Simulation summary

At the HSE06 level, the (010) surface of In3Ga2P4Sb in Cm (8.2 Å film) shows an E$_{vac}$ − E$_{VBM}$ of 5.6 eV. At the TASK level, the (110) surface plane of orthorhombic Ba$_2$N$_3$P in #63 (10.9 Å film) shows an E$_{vac}$ − E$_{VBM}$ of 1.8 eV. At the PBEsol level, the (100) surface of YScIn2N4 in I-4m2 (9.4 Å film) shows an E$_{vac}$ − E$_{VBM}$ of 4.0 eV. According to HSE06, the (100) surface plane of orthorhombic CdSeTe$_4$Zn$_4$ in #44 (8.6 Å film) has an E$_{vac}$ − E$_{VBM}$ of 5.9 eV. According to r²SCAN, the (010) surface plane of monoclinic BiSbSn$_2$Te$_5$ in #8 (12.4 Å film) has an E$_{vac}$ − E$_{VBM}$ of 4.6 eV. According to PBEsol, the (100) surface plane of orthorhombic Ba$_2$Cl$_6$Sr in #71 (10.1 Å film) has an E$_{vac}$ − E$_{VBM}$ of 6.2 eV. At the MS1 level, a sheet of CaPb2Br6 in C2/m (2 layers) shows an E$_{vac}$ − E$_{VBM}$ of 7.1 eV. At the HSE06 level, the (11-20) surface of LuTlPo2 in R-3m (8.8 Å film) shows an E$_{vac}$ − E$_{VBM}$ of 4.8 eV. According to LDA, the (001) surface plane of monoclinic AsLi in #14 (9.4 Å film) has an E$_{vac}$ − E$_{VBM}$ of 4.1 eV. According to MS0, the (10-11) surface of KTaO3 in R-3 (13.6 Å film) has an E$_{vac}$ − E$_{VBM}$ of 5.9 eV. At the HISS+SOC level, the (100) surface of Cs2RuO2Cl4 in I4/mmm (14.5 Å film) shows an E$_{vac}$ − E$_{VBM}$ of 8.3 eV. At the PBEsol level, a (11-20) film of Ga4AlN2P3 (about 7 Å thick (on the ordered crystal's own axes), with As for the outermost P) shows an E$_{vac}$ − E$_{VBM}$ of 5.3 eV. According to HSE06, the (110) surface plane of monoclinic CsMoO$_3$ in #11 (8.0 Å film) has an E$_{vac}$ − E$_{VBM}$ of 4.5 eV. According to HSE06, the (100) surface plane of monoclinic Ge$_2$Si$_5$ in #12 (15.7 Å film, hydrogen-capped) has an E$_{vac}$ − E$_{VBM}$ of 5.0 eV. At the optB88-vdW level, the (010) surface plane of orthorhombic AlN$_2$Y in #33 (14.0 Å film) shows an E$_{vac}$ − E$_{VBM}$ of 4.2 eV. At the LDA level, a two-dimensional structure of monoclinic Ga$_4$In$_2$Se$_3$Te$_3$ in #8 (1 layer) (remark: doubtful) shows an E$_{vac}$ − E$_{VBM}$ of 5.6 eV. According to r²SCAN, the (010) surface of Cd2HgSeTe2 in Cmc21 (11.7 Å film) has an E$_{vac}$ − E$_{VBM}$ of 5.5 eV. At the GAM level, the (010) surface plane of orthorhombic Mg$_2$SSe$_4$Zn$_3$ in #44 (8.1 Å film) shows an E$_{vac}$ − E$_{VBM}$ of 5.9 eV. According to HSE06, a sheet of TaOI2 has an E$_{vac}$ − E$_{VBM}$ of 5.6 eV. According to PBEsol+D3, the (010) surface plane of orthorhombic BaBrHO in #62 (8.6 Å film) has an E$_{vac}$ − E$_{VBM}$ of 6.2 eV. At the HSE06 level, the (100) surface of MgPb4Se5 in C2/m (6.1 Å film) shows an E$_{vac}$ − E$_{VBM}$ of 4.9 eV. According to PBEsol, the (100) surface of RbTl2F7 in Cmmm (13.8 Å film) has an E$_{vac}$ − E$_{VBM}$ of 8.6 eV. At the HISS+SOC level, the (100) surface plane of monoclinic In$_5$P$_3$Sb$_2$ in #5 (14.5 Å film) shows an E$_{vac}$ − E$_{VBM}$ of 4.8 eV. At the r²SCAN level, a two-dimensional structure of monoclinic CoMnO$_4$ in #12 (1 layer) shows an E$_{vac}$ − E$_{VBM}$ of 8.2 eV. At the HSE06 level, the (11-20) surface plane of trigonal HgMgTe$_4$Zn$_2$ in #156 (4.4 Å film) shows an E$_{vac}$ − E$_{VBM}$ of 6.1 eV. According to rVV10, a two-dimensional structure of rhombohedral S$_6$SnTiZr in #146 (2 layers) (remark: doubtful: the cells may differ in a second way, such as a distortion that only some of them made, so their differences needn't come from the stated change) has an E$_{vac}$ − E$_{VBM}$ of 6.6 eV. At the PBEsol+D3(BJ) level, the (110) surface of BaSr3S4 in P4/mmm (15.2 Å film) shows an E$_{vac}$ − E$_{VBM}$ of 4.0 eV. According to HSE03, the (001) surface of AgBO2 in C2/c (11.4 Å film) has an E$_{vac}$ − E$_{VBM}$ of 7.2 eV. At the PBEsol level, the (11-20) surface of ScSnO2 in R-3m (6.4 Å film) shows an E$_{vac}$ − E$_{VBM}$ of 3.8 eV. According to HSE06, the (100) surface plane of tetragonal Cs$_2$F$_5$OSb in #107 (9.5 Å film) has an E$_{vac}$ − E$_{VBM}$ of 7.1 eV. According to HISS, the (11-20) surface of ZnAlPS in R3m (9.6 Å film) has an E$_{vac}$ − E$_{VBM}$ of 6.6 eV. According to HSE06, the (100) surface plane of tetragonal BeCd$_3$S$_4$ in #121 (8.4 Å film) has an E$_{vac}$ − E$_{VBM}$ of 6.7 eV.